baddeleyite-type HfO₂, La–Li complex (La_Hf–Liᵢ), charge +1, spin 1/2, about C1 symmetry, nucleus: Hf with 7 O at 1.99 to 2.26 Å, 2.23 Å from the atom with the most spin | PBEsol on HSE06 geometries | N↑ − N↓ in the atom's Voronoi cell: -0.009 electrons
hexagonal La₂O₃, Si–Zr complex (Si_La–Zr_La), charge +1, spin 1/2, about Cs symmetry, nucleus: Zr with 5 O at 2.04 to 2.45 Å and 1 Si at 3.09 Å, part of the defect and with the most spin | HSE (remark: this charge is never the stable one) | N↑ − N↓ in the atom's Voronoi cell: 0.527 electrons | net s-electron spin within the atom's projector augmented-wave sphere: 0.064 electrons | local p-channel spin population (PAW-sphere projection): -0.001 electrons | d contribution to the site's PAW-sphere spin magnetisation: 0.295 electrons | f-electron spin density integrated over the atomic PAW sphere: 0.001 electrons
4H-SiC (P63mc), Cl on C's site next to Ti on Si's site, 4H polytype, charge +1, spin 1, on the quasi-cubic site of C and the quasi-cubic site of Si, about Cs symmetry, nucleus: Si with 4 C at 1.89 to 1.90 Å and 1 Si at 2.62 Å, 5.75 Å from the atom with the most spin, mean of 2 alike | HSE (remark: the ground state is unsure) | N↑ − N↓ in the atom's Voronoi cell: 0.064 electrons | net s-electron spin within the atom's projector augmented-wave sphere: 0.002 electrons | local p-channel spin population (PAW-sphere projection): 0.003 electrons | d contribution to the site's PAW-sphere spin magnetisation: 0.017 electrons
MgO (Fm3̄m), Pt atom occupying a Mg lattice site, charge 0, spin 1, about Oh symmetry, nucleus: Pt with 6 O at 2.23 Å, part of the defect and with the most spin | PBEsol on HSE06 geometries | N↑ − N↓ in the atom's Voronoi cell: 1.241 electrons
α-Al2O3 (R-3c), interstitial Rh, charge 0, spin 1/2, about C1 symmetry, nucleus: Rh with 5 O at 2.03 to 2.41 Å and 1 Al at 2.16 Å, part of the defect and with the most spin | PBEsol on HSE06 geometries | N↑ − N↓ in the atom's Voronoi cell: 0.739 electrons
diamond cubic Si (Fd3̄m), B–Ni complex (B_Si–Niᵢ), charge 0, spin 1/2, about Cs symmetry, nucleus: Si with 4 Si at 2.36 to 2.40 Å and 1 Ni at 2.77 Å, 2.77 Å from the atom with the most spin | r2SCAN on HSE06 geometries (remark: another electronic state than HSE06's) | N↑ − N↓ in the atom's Voronoi cell: 0.007 electrons
beta-Si3N4 (P63/m), B on Si's site next to Mg on Si's site, charge -2, spin 1/2, about Cs symmetry, nucleus: Si with 4 N at 1.73 to 1.77 Å, 3.19 Å from the atom with the most spin, mean of 2 alike | PBEsol on HSE06 geometries | N↑ − N↓ in the atom's Voronoi cell: 0.002 electrons
cubic O₃Y₂, F–F complex (F_O–F_O), charge -1, spin 1/2, about C1 symmetry, nucleus: Y with 6 O at 2.25 to 2.37 Å, 3.67 Å from the atom with the most spin | DD-PBE0 on HSE06 geometries | N↑ − N↓ in the atom's Voronoi cell: 0.128 electrons
wurtzite GaN (P63mc), Fe on Ga's site next to S on N's site, charge +1, spin 5/2, about C3v symmetry, nucleus: Ga with 4 N at 1.93 to 1.96 Å, 2.92 Å from the atom with the most spin, mean of 3 alike | DD-PBE0 on HSE06 geometries | N↑ − N↓ in the atom's Voronoi cell: 0.008 electrons
m-O₂Zr, Pt atom occupying a Zr lattice site, charge +2, spin 1, about C1 symmetry, nucleus: Zr with 7 O at 2.05 to 2.28 Å, 3.72 Å from the atom with the most spin | DD-PBE0 on HSE06 geometries (remark: a lower, rearranged state exists) | N↑ − N↓ in the atom's Voronoi cell: 0.001 electrons
zinc-blende GeSi, Pt atom occupying a Si lattice site, an ordered alloy, charge +1, spin 1/2, about C3v symmetry, nucleus: Ge with 3 Si at 2.39 to 2.42 Å and 1 Pt at 2.43 Å, 2.43 Å from the atom with the most spin, mean of 3 alike | r2SCAN on HSE06 geometries (remark: sensitive to the k-mesh) | N↑ − N↓ in the atom's Voronoi cell: 0.036 electrons
3C-GaP, Te–vacancy complex (Te_P–V_Ga), charge +1, spin 3/2, about C3v symmetry, nucleus: P with 4 Ga at 2.36 Å, 3.79 Å from the atom with the most spin, mean of 6 alike | r2SCAN on HSE06 geometries (remark: the ground state is unsure) | N↑ − N↓ in the atom's Voronoi cell: 0.048 electrons